First-principles data

crystal & symmetry & functional & result \\
\hline
NaAuS$_4$O$_{14}$ & P2$_1$/c & r²SCAN shifted to the HSE06 gap & RI at 589 nm (53° from the c axis) 1.60; refractive index n along [010] at λ = 589 nm 1.78; index of refraction at 589 nm along a principal axis tilted 29° from a 1.81 \\
SrSe$_2$ & I4/mcm & r²SCAN+rVV10 shifted to the HSE06 gap & refractive index perpendicular to the c axis at 589 nm 2.85; n$_c$(589 nm) 2.29 \\
BaBiTe$_2$F & P4/nmm & r²SCAN+rVV10 shifted to the HSE06 gap & refractive index perpendicular to the c axis at 589 nm 1.68; n$_c$(589 nm) 3.09 \\
LiAcRuH6 & P-6m2 & r²SCAN shifted to the HSE06 gap & refractive index perpendicular to the c axis at 589 nm 2.68; n$_c$(589 nm) 2.56 \\
PtS2Cl2 & C2/m & r²SCAN+rVV10 shifted to the HSE06 gap & index of refraction at 589 nm along a principal axis tilted 19° from a 2.93; refractive index n along [010] at λ = 589 nm 4.57; RI at 589 nm (10° from the c axis) 5.49 \\
CeInTe$_2$ & R$\bar{3}$m & r²SCAN+rVV10 shifted to the HSE06 gap & refractive index perpendicular to the c axis at 589 nm 3.88; n$_c$(589 nm) 4.05 \\
AuSbS$_2$ & R$\bar{3}$m & r²SCAN+rVV10 shifted to the HSE06 gap & refractive index perpendicular to the c axis at 589 nm 3.79; n$_c$(589 nm) 4.16 \\
Ca$_5$Ta$_4$O$_{15}$ & P$\bar{3}$m1 & r²SCAN shifted to the HSE06 gap & refractive index perpendicular to the c axis at 589 nm 2.10; n$_c$(589 nm) 2.03 \\
Cs2LiRhH6 & P-3m1 & r²SCAN shifted to the HSE06 gap & refractive index perpendicular to the c axis at 589 nm 1.83; n$_c$(589 nm) 1.86 \\
AgN2HO6 & C2/c & r²SCAN+rVV10 shifted to the HSE06 gap & index of refraction at 589 nm along a principal axis tilted 20° from a 1.60; refractive index n along [010] at λ = 589 nm 1.80; RI at 589 nm (67° from the c axis) 1.95 \\
C$_{15}$H$_{17}$FN$_2$O$_5$ & P2$_1$ & r²SCAN+rVV10 shifted to the HSE06 gap & index of refraction at 589 nm along a principal axis tilted 4° from a 1.60; refractive index n along [010] at λ = 589 nm 1.66; n(589 nm) nearly ⊥ ab 1.71 \\
Mn(VO)$_2$(PO$_4$)$_2$ & P2$_1$/c & r²SCAN+U shifted to the HSE06 gap & index of refraction at 589 nm along a principal axis tilted 21° from a 1.88; refractive index n along [010] at λ = 589 nm 1.89; RI at 589 nm (21° from the c axis) 2.24 \\